| Crystal | Symmetry | Theory | Result |
|---|---|---|---|
| thorium protactinium oxide (ThPa₃O₈) | R3̄m | DFT (r2SCAN) | nearest neighbours (Pa–O) 2.35 Å; nearest neighbours (Th–O) 2.40 Å |
| calcium molybdenum telluride (CaMo₆Te₈) | R3̄ | r²SCAN+rVV10 | nearest neighbours (Mo–Mo) 2.69 Å; nearest neighbours (Mo–Te) 2.69 Å; nearest neighbours (Ca–Te) 3.01 Å |
| LaSn2Sb | P4/mmm | r²SCAN+rVV10 | nearest neighbours (La–Sb) 3.31 Å; nearest neighbours (Sn–Sn) 3.31 Å |
| UOs4P12 | Im-3 | DFT (r2SCAN) | nearest neighbours (P–P) 2.31 Å; nearest neighbours (Os–P) 2.35 Å; nearest neighbours (U–P) 3.09 Å |
| Ca₂Pd₄GeP₃ | P4̄m2 | DFT (r2SCAN) | nearest neighbours (Pd–P) 2.34 Å; nearest neighbours (Pd–Ge) 2.49 Å; nearest neighbours (Ca–P) 3.15 Å |
| V4W2C3As3 | C2/c | DFT (r2SCAN) | nearest neighbours (V–C) 2.06 Å; nearest neighbours (W–C) 2.09 Å; nearest neighbours (V–As) 2.55 Å |
| C₁₁H₁₃BrO | P2₁ | r²SCAN+rVV10 | nearest neighbours (H–O) 0.98 Å; nearest neighbours (C–H) 1.08 Å; nearest neighbours (C–C) 1.33 Å; nearest neighbours (C–Br) 1.91 Å |
| AuCd3 | P63cm | DFT (r2SCAN) | nearest neighbours (Au–Cd) 2.78 Å |